α-alumina, carbon-for-aluminum substitution next to an oxygen vacancy, net spin moment: 0 μB for charge +3, 1 μB for charge +2, metastable defect configuration for charge +2 by DD-r²SCAN (remark: it has rearranged away from the named sites; one charge is never the lowest (negative U); an unsure charge correction; such values missed their lab check) => PL band width W(0 K) for electron capture by the +3 state 0.80 eV, PL band width W(0 K) for hole capture by the +2 state 0.84 eV
monoclinic HfO2 (space group P21/c), In on Hf's site next to interstitial H, net spin 1 μB at charge -1 and 0 μB at charge -2, in a metastable form at charge -1 by HISS (remark: one charge is never the lowest (negative U); the pair isn't bound at some charges; the host also self-traps holes; such values missed their lab check) => PL band width W(0 K) for hole capture by the -2 state 0.59 eV
diamond cubic silicon (space group Fd-3m), substitutional selenium impurity next to a substitutional tellurium impurity, spin magnetic moments of 1 and 0 μB in charge states +1 and 0, respectively by HSE06 hybrid DFT (remark: depends on the cell's size; such values missed their lab check) => PL band width W(0 K) for electron capture by the +1 state 0.03 eV, PL band width W(0 K) for hole capture by the 0 state 0.04 eV
2H-aluminum nitride, rhenium-for-aluminum substitution, net spin moment: 4 μB for charge 0, 5 μB for charge -1, metastable defect configuration for charge 0 by HISS (remark: such values missed their lab check) => PL band width W(0 K) for electron capture by the 0 state 0.48 eV, PL band width W(0 K) for hole capture by the -1 state 0.47 eV
ordered Hf0.5Zr0.5O2 (space group Pc), titanium-for-hafnium substitution, spin magnetic moments of 1 and 2 μB in charge states -1 and -2, respectively by HISS (remark: the host also self-traps holes; such values missed their lab check) => PL band width W(0 K) for hole capture by the -2 state 0.60 eV